formula, space group, case, theory, result
trigonal YCa2Sr6O9, P-3m1, -, r2SCAN+rVV10, shear modulus 69 GPa; Young's modulus 170 GPa
triclinic Al3CuSiAs4Te, P1, -, DFT (r2SCAN), net magnetic moment 0.00 μB/atom
Y5Os2Si, I4/mcm, -, DFT (r2SCAN), formation energy -0.38 eV/atom
tetragonal CdSr2H4F2, I4/mmm, -, DFT (r2SCAN), formation energy -1.55 eV/atom
Mg2Sn3O8, C2/m, temperature: 300, "Boltzmann equation in PET-MAD, on a structure that the potential relaxed and DFT didn't", "mean lattice thermal conductivity at 300 K by the Boltzmann equation in a learned potential 12.60 W/(m K); lattice thermal conductivity in its best direction at 300 K by the Boltzmann equation in a learned potential 16.42 W/(m K); lattice thermal conductivity in its worst direction at 300 K by the Boltzmann equation in a learned potential 7.32 W/(m K); ratio of the best direction's lattice thermal conductivity to the worst's at 300 K by the Boltzmann equation in a learned potential 2.24; mean lattice thermal conductivity with one isotope of each element at 300 K by the Boltzmann equation in a learned potential 12.92 W/(m K); mean width of the phonons, as a share of their frequency, at 300 K by the Boltzmann equation in a learned potential 1.60 %"
rhombohedral Mg3B4O, R-3m, spin-orbit: if heavy, DFT (r2SCAN), "logarithmic mean energy of the phonons that couple in r2SCAN, with any correction for spin-orbit coupling 61.0 meV; London penetration depth without defects in r2SCAN, with any correction for spin-orbit coupling 53 nm; coherence length without defects in r2SCAN, with any correction for spin-orbit coupling 28 nm; spread of the superconducting gap over the Fermi surface in r2SCAN, with any correction for spin-orbit coupling 149 %; product of λ and the phonons' mean square energy in r2SCAN, with any correction for spin-orbit coupling 3207 meV²"
USi3, Pm-3m, (221) surface, DFT (r2SCAN), work function 3.82 eV
cubic K3HTe, Pm-3m, "temperature: 900, bands: hse06, carriers: holes, doping: 19", "AMSET without the carriers' screening of phonons (r2SCAN's bands fitted to HSE06's, with spin-orbit coupling)", mobility of holes at 900 K by AMSET 0.0 cm²/(V s); mobility of holes at 900 K by AMSET along the second-best axis 0.0 cm²/(V s); share of polar phonons in the pure crystal's scattering of holes at 900 K 95 %; rate at which polar phonons scatter holes in the pure crystal at 900 K 1651.0 per ps; mobility with 10¹⁹ holes per cm³ at 900 K by AMSET 0.0 cm²/(V s); conductivity with 10¹⁹ holes per cm³ at 900 K by AMSET 1 S/cm